Computed values

## LiMg5Ga3 (#193)
r2SCAN results
bulk modulus B0: 47 GPa

## Sc4InTe6 (#63)
r²SCAN+rVV10 results
bulk modulus B0: 42 GPa

## ScRuAl (#107)
r2SCAN results
bulk modulus B0: 136 GPa

## In17TcSe27 (P1)
r²SCAN+rVV10 results
bulk modulus B0: 31 GPa

## CaV3O6 (#14)
r²SCAN+U results
bulk modulus B0: 169 GPa

## aluminum arsenite (#148)
r²SCAN+rVV10 results
bulk modulus B0: 57 GPa

## infinite-layer SrCuO2 (P4/mmm)
r²SCAN+U results
bulk modulus B0: 123 GPa

## Ti5Ga3 (#193)
r2SCAN results
bulk modulus B0: 126 GPa

## YRuO3 (Pnma)
r2SCAN results
bulk modulus B0: 205 GPa

## LaNi4Pt (#216)
r2SCAN results
bulk modulus B0: 140 GPa

## Mg8Sn (Cmcm)
r2SCAN results
bulk modulus B0: 42 GPa

## Mg3ZnTe4 (#115)
r²SCAN+rVV10 results
bulk modulus B0: 41 GPa

## YInS3 (#62)
r2SCAN results
bulk modulus B0: 78 GPa

## Na3Co2SbO6 (#12)
r²SCAN+U results
bulk modulus B0: 113 GPa

## Ca3Hg (#62)
r²SCAN+rVV10 results
bulk modulus B0: 26 GPa

## BaSiO3 (R-3m)
r2SCAN results
bulk modulus B0: 149 GPa

## Bi7HfSb24S48 (Cm)
r²SCAN+rVV10 results
bulk modulus B0: 32 GPa

## Ac3AlS6 (#36)
r²SCAN+rVV10 results
bulk modulus B0: 60 GPa

## Ca2GeO4 (Fd-3m)
r2SCAN results
bulk modulus B0: 139 GPa

## Sr3Ga2O6 (#4)
r²SCAN+rVV10 results
bulk modulus B0: 74 GPa

## Ta2CoB2 (#127)
r2SCAN results
bulk modulus B0: 278 GPa

## Hf2NbMn8Al (#156)
r2SCAN results
bulk modulus B0: 94 GPa

## Ti4Cd2O (C2/m)
r2SCAN results
bulk modulus B0: 115 GPa

## ruthenium monophosphide (#62)
r2SCAN results
bulk modulus B0: 207 GPa